Computed values

As2 Mo2 O12 Sr1 (P21/c) by DD-RSH-CAM with spin-orbit coupling → computed smallest vertical gap relative to the band gap Eg, both from DD-RSH-CAM 0.04 eV
Sc1 Se3 Y1 (Cmcm) by DD-RSH-CAM with spin-orbit coupling → computed smallest vertical gap relative to the band gap Eg, both from DD-RSH-CAM 0.55 eV
Bi3TaO7 (P-1) by DD-RSH-CAM with spin-orbit coupling → computed smallest vertical gap relative to the band gap Eg, both from DD-RSH-CAM 0.12 eV
Ag2 Se3 Si1 Te1 Zn1 (Cm) by DD-RSH-CAM with spin-orbit coupling → computed smallest vertical gap relative to the band gap Eg, both from DD-RSH-CAM 0.03 eV
Y3AlO6 (Cmc21) by DD-RSH-CAM with spin-orbit coupling → computed smallest vertical gap relative to the band gap Eg, both from DD-RSH-CAM 0.13 eV
rhombohedral yttrium oxyfluoride by DD-RSH-CAM with spin-orbit coupling → computed smallest vertical gap relative to the band gap Eg, both from DD-RSH-CAM 0.00 eV
monoclinic zinc diarsenide by DD-RSH-CAM with spin-orbit coupling → computed smallest vertical gap relative to the band gap Eg, both from DD-RSH-CAM 0.00 eV
BaTi4O9 (barium tetratitanate) (Pmmn) by DD-RSH-CAM with spin-orbit coupling → computed smallest vertical gap relative to the band gap Eg, both from DD-RSH-CAM 0.26 eV
BaLaGaO4 (P212121) by DD-RSH-CAM with spin-orbit coupling → computed smallest vertical gap relative to the band gap Eg, both from DD-RSH-CAM 0.01 eV
Ag1 In2 P1 Se2 (I-4m2) by DD-RSH-CAM with spin-orbit coupling → computed smallest vertical gap relative to the band gap Eg, both from DD-RSH-CAM 0.00 eV
B6As (R-3m) by DD-RSH-CAM with spin-orbit coupling → computed smallest vertical gap relative to the band gap Eg, both from DD-RSH-CAM 0.21 eV
Sc2(CN2)3 (scandium carbodiimide) (R-3c) by DD-RSH-CAM → computed smallest vertical gap relative to the band gap Eg, both from DD-RSH-CAM 0.06 eV
alpha-GeSe (Pnma) by DD-RSH-CAM with spin-orbit coupling → computed smallest vertical gap relative to the band gap Eg, both from DD-RSH-CAM 0.00 eV
F6 Mg1 Pd1 (Fm-3m) by DD-RSH-CAM with spin-orbit coupling → computed smallest vertical gap relative to the band gap Eg, both from DD-RSH-CAM 0.00 eV
Ba3MgNb2O9 (P-3m1) by DD-RSH-CAM with spin-orbit coupling → computed smallest vertical gap relative to the band gap Eg, both from DD-RSH-CAM 0.23 eV
N3 P1 Zn2 (Cmc21) by DD-RSH-CAM with spin-orbit coupling → computed smallest vertical gap relative to the band gap Eg, both from DD-RSH-CAM 0.87 eV
beta-germanium nitride by DD-RSH-CAM with spin-orbit coupling → computed smallest vertical gap relative to the band gap Eg, both from DD-RSH-CAM 0.00 eV
Ge3 Li4 O10 Si1 (P1) by DD-RSH-CAM with spin-orbit coupling → computed smallest vertical gap relative to the band gap Eg, both from DD-RSH-CAM 0.00 eV
boron oxide-I by DD-RSH-CAM → computed smallest vertical gap relative to the band gap Eg, both from DD-RSH-CAM 0.27 eV
Al3 Ba3 N5 (P-1) by DD-RSH-CAM with spin-orbit coupling → computed smallest vertical gap relative to the band gap Eg, both from DD-RSH-CAM 0.14 eV
KBO2 (R-3c) by DD-RSH-CAM → computed smallest vertical gap relative to the band gap Eg, both from DD-RSH-CAM 0.00 eV
orthorhombic indium vanadate by DD-RSH-CAM with spin-orbit coupling → computed smallest vertical gap relative to the band gap Eg, both from DD-RSH-CAM 0.00 eV
rutile germanium dioxide by DD-RSH-CAM with spin-orbit coupling → computed smallest vertical gap relative to the band gap Eg, both from DD-RSH-CAM 0.00 eV
O4 Sb1 Y1 (P21/c) by DD-RSH-CAM with spin-orbit coupling → computed smallest vertical gap relative to the band gap Eg, both from DD-RSH-CAM 0.11 eV